Task: estimate the r2SCAN result for monoclinic In2Na2S6Si [#9].
Answer: largest longitudinal e 0.29 C/m², largest longitudinal d 16.1 pC/N, largest shear d 26.7 pC/N, size of hydrostatic d 3.2 pC/N, largest longitudinal g 201 mV m/N and largest thickness coupling k2 3.0 %

Task: estimate the r2SCAN and HSE06 result for hexagonal Er3NiGaS7 (erbium nickel gallium sulfide) [#173].
Answer: largest longitudinal e 0.85 C/m², largest longitudinal d 8.6 pC/N, largest shear d 9.1 pC/N, size of hydrostatic d 4.2 pC/N, largest longitudinal g 62.1 mV m/N and largest thickness coupling k2 4.3 %